First-principles data

oxygen vacancy in amorphous In–Ga–Zn–O (In:Ga:Zn = 3:2:1), site average by r²SCAN (remark: a learned potential made the glass; probably too shallow; leaves out levels buried in the valence band, so may be too shallow; some of its traps are shallow in r2SCAN, and may ionise in a larger cell) => ε_def − E_CBM (occupied Kohn-Sham level), q = 0 -0.55 eV
Ni-Al compound Ni3Al [Pm-3m, No. 221], migration of the C interstitial by RPBE + harmonic transition-state theory on rescaled r2SCAN geometries and vibrations (remark: not checked against measurements; run without spin, though r2SCAN would give the crystal moments) => log10 of the diffusion coefficient in m²/s at 100 °C -41.3, log10 of the diffusion coefficient in m²/s at 400 °C -25.2, log10 of the diffusion coefficient in m²/s at 800 °C -17.8, Arrhenius activation energy Ea of diffusion at 400 °C 2.67 eV, log10 of the diffusion pre-exponential factor D0 (m²/s) at 400 °C -5.2
gaseous NH2I by PBE0-D3(BJ) => electric dipole moment 1.54 D, orbital energy of the HOMO -6.97 eV, calculated HOMO–LUMO gap 5.06 eV, ZPE 67.1 kJ mol⁻¹, standard-state entropy at 298 K 259 J/(mol K), harmonic vibrational frequency of the most intense IR band 944 cm-1
the reaction AlH(CH3)Cl* → Al(CH3)Cl* + H* on Al-terminated γ-TiAl(110) by RPBE//rev-vdW-DF2 => Ea from the adsorbed reactant 0.12 eV, ETS − E(gas-phase reactant) -1.07 eV
wurtzite-structure ZnO with 8.33% of its cation sites occupied by Ca, (0001) film, -3% biaxial strain, one Zn44Ca4O48 SQS, single-domain by r²SCAN (remark: not checked against measurements) => second-order elastic constant C11 199 GPa, second-order elastic constant C12 131 GPa, second-order elastic constant C13 122 GPa, second-order elastic constant C33 251 GPa, second-order elastic constant C44 28 GPa
dimerized (100) face of Si0.5Ge0.5 (2×1 reconstruction, every dimer atom singly H-terminated), reaction Ge-H* + GeH4 → Ge-GeH3* + H2, 1.22 nm² periodic slab, gas held at 10 Pa by transition-state theory on r2SCAN+rVV10 (remark: this method missed its lab check on sticking probabilities; one random arrangement of the alloy) => log10(net TOF / s⁻¹) at 150 °C, without competing reactions -20.1, log10(net TOF / s⁻¹) at 250 °C, without competing reactions -15.8, log10(net TOF / s⁻¹) at 350 °C, without competing reactions -12.9, log10(net TOF / s⁻¹) at 450 °C, without competing reactions -10.7
one Pt adatom on free-standing graphene with an isolated C vacancy at a biaxial tensile strain of 2%, saddle-point geometry for through-sheet diffusion by r2SCAN+rVV10 => distance of the atom from the monolayer mid-plane 0.00 Å, QB(Pt) 0.31 e, local magnetic moment on the Pt atom from Hirshfeld partitioning 0.00 μB, total magnetic moment 0 μB, r_min(Pt–C) 1.80 Å, distortion energy of the sheet 1.44 eV
BHBr2 on Mo(321) by optB88-vdW//rev-vdW-DF2 (remark: the same calculation in rev-vdW-DF2 missed its lab check on binding energies) => ΔG_ads (harmonic approximation, 200 °C, 10 Pa) -1.49 eV, ΔG_ads (harmonic approximation, 300 °C, 10 Pa) -1.24 eV, ΔG_ads (harmonic approximation, 400 °C, 10 Pa) -0.98 eV
bare MgO(100), reaction Mg* + B(CH3)3(g) → [1 B in Mg's place, with 1 CH3 adsorbed]* + Mg(CH3)2(g) at a top Mg atom (originally bonded to 5 O), 1.41 nm² cell by RPBE//r2SCAN+rVV10 (remark: not checked against measurements) => reaction energy of the conversion 3.95 eV
intermediate complex in the ligand exchange In(CH3)3 + AlH3 → InH(CH3)2 + AlH2(CH3) in the gas phase, singlet, both breaking and forming bonds present by ωB97X-D3(BJ) => d(In–C) for the bond broken by the reaction 2.48 Å, In-C Mayer bond order (bond broken by the reaction) 0.36, d(Al–H) for the bond broken by the reaction 1.74 Å, Al-H Mayer bond order (bond broken by the reaction) 0.53, indium–hydrogen distance for the bond that the reaction forms 1.90 Å, In–H Mayer BO (bond made in the reaction) 0.40
an adlayer of AlF on W(110), 1.14 nm² cell by r2SCAN+rVV10//rev-vdW-DF2 (remark: not checked against measurements) => mean adsorption energy (per adsorbate, negative for favorable adsorption) at a surface density of 0.9 nm⁻² -3.21 eV, mean adsorption energy (per adsorbate, negative for favorable adsorption) at a surface density of 7.0 nm⁻² -3.72 eV, mean adsorption energy (per adsorbate, negative for favorable adsorption) at a surface density of 8.8 nm⁻² -3.67 eV, mean adsorption energy (per adsorbate, negative for favorable adsorption) at a surface density of 10.5 nm⁻² -3.67 eV, mean adsorption energy (per adsorbate, negative for favorable adsorption) at a surface density of 11.4 nm⁻² -3.65 eV, mean adsorption energy (per adsorbate, negative for favorable adsorption) at a surface density of 12.3 nm⁻² -3.62 eV
first transition state in the aqueous cleavage of the Hf-N bond of Hf(OH)3-NH2 (a cluster model of the oxidised surface of a nitride of Hf) by HF2⁻, 3 further explicit waters, etchant at 1 mol/L, a path on which the metal first binds the new group; at this point: Hf-F forms by ωB97M-V/SMD//B3LYP-D4 => WBI of the Hf–N bond to the leaving group 0.33, central Hf atomic charge (IAO) 1.72 e, IAO partial charge of the leaving nitrogen atom -0.80 e, Wiberg index for the partially formed Hf-F bond 0.11
NH2 on the bare aluminum (111) surface, 0.91 intact molecules per nm² by r2SCAN+rVV10 => work function shift upon adsorption -0.43 eV, magnitude of the net Hirshfeld spin moment on the adsorbate 0.00 μB
bond scission in adsorbed SiCl2N(CH3)2 yielding SiClN(CH3)2* + Cl* on the Si/Ti-terminated (131) plane of the C54 polymorph of TiSi2 (Miller indices for a < b < c) by harmonic transition-state theory on RPBE//rev-vdW-DF2 (remark: a reactant or product has no intact minimum) => log10 k_fwd (s⁻¹) at 200 °C 12.4, log10 k_fwd (s⁻¹) at 300 °C 12.5, log10 k_fwd (s⁻¹) at 400 °C 12.5
MgSiO3 in the amorphous state, reaction Si-O + HF → Si-F + H-O of one molecule with one Si-O bond, for cleavage of an individual 1.59 Å Si–O bond chosen for a low-lying transition state, target Si bearing 4 O, departing O shared by 1 Si and 2 Mg at 90° and 135° to that bond by r2SCAN on r2SCAN+rVV10 geometries (remark: the same calculation in r2SCAN+rVV10 missed its lab check on reaction energies; a learned potential made the glass; other bonds change too; the search is unsure in glasses with a metal; the attacked bond doesn't fully break; counted from a lower form of the glass) => energy of the product minus that of the free molecule plus the empty glass -0.28 eV
wurtzite GaN [P63mc, No. 186], substitutional Sb impurity at the N site, charge +1, spin 1/2, about C1 symmetry, nucleus: Ga with 3 N at 1.93 Å and 1 Sb at 2.40 Å, 2.4 Å from the atom with the most spin by HSE (remark: the isotropic part lacks core polarization) => smallest-magnitude principal value of the ⁶⁹Ga hyperfine tensor -40.6 MHz, ⁶⁹Ga A-tensor eigenvalue of intermediate magnitude -41.4 MHz, ⁶⁹Ga principal hyperfine coupling constant (largest in magnitude) -47.5 MHz